{"formula": "Al3N2P", "sg": "P3m1", "xc": "PBEsol", "ab-plane ρ × λ [10⁻¹⁶ Ω m²]": 27.36, "Poisson's ratio (Voigt–Reuss–Hill average)": 0.297, "Vickers hardness (empirical model) [GPa]": 9.284, "longitudinal wave velocity of the polycrystalline aggregate [km s⁻¹]": 8.509, "S-wave velocity of the polycrystalline material [km s⁻¹]": 4.574, "Debye temperature Θ_D from the average sound velocity [K]": 643.7}